Within GGA-PBEsol, Sn5Pd (space group Fmmm) is found to have a D(E) averaged from about 0.4 eV below to about 0.4 eV above E_F of 0.441 states/eV per atom. MoReS3Te (space group Pm) was studied in LDA, where its D(E) averaged from about 0.4 eV below to about 0.4 eV above E_F equals 0.442 states/eV per atom. Within HSE06, a Zn(Ga) center in GaIr3Y2 (space group P6_3/mmc) (substitution level 1/6) is found to have a D(E) averaged from about 0.4 eV below to about 0.4 eV above E_F of 0.456 states/eV per atom. Within GGA-PBEsol, CuNiPtMo9 (space group P4mm) is found to have a D(E) averaged from about 0.4 eV below to about 0.4 eV above E_F of 0.764 states/eV per atom.